Zr-O cleavage TS with OH⁻ in water, Zr(OH)2F-OZr(OH)3 cluster model of ZrO2, 3 further explicit waters, etchant at 1 mol/L, hydrolysis; at this point: Zr-O breaks | B3LYP-D4/C-PCM | magnitude of the unstable-mode frequency: 91 cm⁻¹
transition state of the gas-phase reaction Ru(C2H5)Cp(CO)2 + Si(OH)3(Si(OH)3) → Ru(Si(OH)3)Cp(CO)2 + Si(OH)3(CH2CH3), singlet path; second reactant: a molecular model of an oxygen vacancy, which is an Si-Si bond; surface modeled: silica | ωB97X-D3(BJ) | abs(ν_imag): 144 cm⁻¹ | Hirshfeld group charge Q of the atoms originating from the first reactant: 0.54 e
gas-phase CoCl2 + SiCl3 → CoCl + SiCl4 abstraction transition state, along the triplet reaction path | ωB97X-D3(BJ) | abs(ν_imag): 49 cm⁻¹ | r(Co–Si) for the extra bond linking the two reactants: 2.33 angstrom | order of the additional cobalt-silicon bond between the two reacting species from Mayer analysis: 0.67 | Hirshfeld group charge Q of the atoms originating from the first reactant: -0.11 e | net unpaired spin population on the atoms from the first reactant: 2.20
activated complex in the gas-phase protolytic reaction between MoH3Cl and H2 that yields MoH4 and HCl, along the triplet reaction path | ωB97X-D3(BJ) | abs(ν_imag): 203 cm⁻¹ | Hirshfeld group charge Q of the atoms originating from the first reactant: 0.00 e | net unpaired spin population on the atoms from the first reactant: 1.98